Computed values

Q: What does DFT (r2SCAN) give for MgCd4Zn2Te7 [Imm2]?
A: The V/N is 33.0 Å³ per atom.

Task: estimate the SOGGA result for Cu2 Hg1 Sn1 Te4 [I-42m] (+2.4% uniaxial strain parallel to [001]).
Answer: V/N 29.3 Å³ per atom

Task: estimate the PET-OMat-S (machine-learned potential) result for RuPt4NiSi4 [Amm2] (+0.5% uniaxial strain along [100]).
Answer: V/N 14.5 Å³ per atom

Task: estimate the DFT (r2SCAN) result for Cd1 La1 S1 Sb1 [R-3m].
Answer: V/N 28.9 Å³ per atom

Q: What does MACE-MPA-0 (machine-learned potential) give for ordered NiSi0.25Ge0.75 [Pm] (+1.5% (010) biaxial strain)?
A: The V/N is 13.4 Å³ per atom.

Q: What does vdW-DF2 give for Al2 La1 Lu1 O6 [P4/mmm] (pressurized to 3 GPa)?
A: The V/N is 10.9 Å³ per atom.

Q: What does hybrid DFT (HSE06) give for Pb4 Se3 Sn1 Te2 [R-3m]?
A: The V/N is 30.9 Å³ per atom.

Q: What does DFT-PBEsol give for Ag2 Al1 Zn5 [Pbam]?
A: The V/N is 15.0 Å³ per atom.

Task: estimate the DFT-PBEsol result for Ba4SrMgN2Bi2 [Cmmm].
Answer: V/N 29.5 Å³ per atom

Task: estimate the PET-OMAD-S (machine-learned potential) result for Au3AgIn3Sb2 [F222].
Answer: V/N 23.4 Å³ per atom

Task: estimate the DFT (LDA) result for Al2 Au2 C3 [R3m] (pressurized to 4.5 GPa).
Answer: V/N 12.5 Å³ per atom

Task: estimate the DFT (r2SCAN) result for Pd5 Si1 Ta1 [P4/mmm].
Answer: V/N 15.2 Å³ per atom